Q: What does DFT (PBEsol) give for the NiAg2Cu4(1 0 0) surface (space group I4mm) (4.1 Å thin film) (remark: doubtful: the cells may differ in a second way, such as a distortion that only some of them made, so their differences needn't come from the stated change)?
A: The surface energy γ is 1.75 J m-2.

Task: estimate the DFT (PBEsol) result for the BeHgZnS3(1 0 0) surface (space group Imm2) (7.4 Å thin film).
Answer: surface energy γ 0.41 J m-2

Q: What does DFT (PBEsol) give for La2YO3 (space group P-3m1)?
A: The formation energy from the elements is -2.99 eV atom⁻¹.

Q: What does PET-OMAD-S (machine-learned potential) give for a neutral N interstitial in LaY3Te4 (space group Cmmm) (48-atom cell, from the pure elements)?
A: The formation energy E_f is -1.82 eV.

Task: estimate the PBEsol+D3(BJ) result for the point defect Ga_i (q = 0) in In6GaN7 (space group Imm2) (28-atom supercell, referenced to the pure elements) (remark: doubtful: it includes the strain energy of another functional's geometry).
Answer: formation energy E_f 3.80 eV

Task: estimate the r²SCAN+rVV10 result for BaAsF (space group C2/m).
Answer: formation energy from the elements -2.51 eV atom⁻¹

Q: What does HSE06+D3(BJ) give for GeS (space group Cmcm)?
A: The theoretical Eg is 0.53 eV.
Measurements on GeS (orthorhombic) find a band gap of 1.6 eV (indirect).

Task: estimate the MACE-MPA-0 (machine-learned potential) result for Sr3CaZn2 (space group P4mm).
Answer: C44 13.75 GPa, polycrystalline Poisson's ratio ν (Hill average) 0.234, vL (polycrystal) 3.458 km/s, transverse wave speed cT in a polycrystalline solid 2.039 km/s and Debye temperature (elastic) 204.0 K

Task: estimate the r2SCAN meta-GGA result for Hf2TiN2 (space group C2/m).
Answer: volume 13.0 Å³/atom

Q: What does HSE06 hybrid DFT give for the BaRhPt2Ga4(10-10) surface (space group R-3m) (3.7 Å thin film)?
A: The workfunction is 3.69 eV.

Q: What does DFT (PBEsol) give for the (100) surface of CaMnRuGe2 (space group I-4m2) (6.0 Å film)?
A: The workfunction is 4.06 eV.

Q: What does HSE06 hybrid DFT give for Ag3Rh3Co6Al4 (space group Cm)?
A: The density of states within about 0.4 eV of the Fermi energy is 0.250 states/eV per atom, the spin polarization near EF is -7.52 % and the largest atomic spin magnetic moment is 2.233 μ_B.